First-principles data

[DFT-r2SCAN] NaAg2 [Fd-3m]: bulk modulus B_0 = 54 GPa
[DFT-HSE06] Cs3Sr2F7 [I4/mmm]: calculated smallest valence-to-conduction band separation at the same k-point = 7.91 eV
[r²SCAN+rVV10, against HSE06's band edges] CuCd2GaSe4 [I-42m], H_i defect: energy separation between the deepest defect level and the nearest band edge = 0.16 eV, donor ionisation energy (E_C − E_D) = 0.16 eV, acceptor ionisation energy (E_A − E_V) = 1.20 eV, formation energy of interstitial H⁺ with the Fermi level at the valence band maximum = 0.76 eV
[r²SCAN+D4] Y6C2N [C2/m], (100) surface: E_surf = 1.08 J/m2
[DFT-HSE06] KCuTe2 [P21/c]: calculated E_g = 1.34 eV
[r²SCAN+rVV10] La4As2O [I4/mmm] (remark: the magnetic order is undecided): maximum local magnetic moment = 0.10 Bohr magnetons, saturation magnetisation μ_0M_s = 0.07 T, unsigned degree of spin polarisation at E_F = 32 %
[r²SCAN, against HSE06's band edges] ZrW2O8 (zirconium tungstate) [P213], Li_i defect: donor ionisation energy (E_C − E_D) = 1.11 eV, energy separation between the deepest defect level and the nearest band edge = 1.11 eV
[DFT-r2SCAN] LaScCu2Si2 [P-3m1]: Wulff shape elongation = 1, flatness of the equilibrium crystal shape = 1.15, largest {hkl} Wulff area fraction = 38 %, Wulff-averaged surface energy = 1.35 J/m2, energy of formation of a 5 nm nanocrystal = -0.495 eV per atom, sphericity of the Wulff shape = 0.94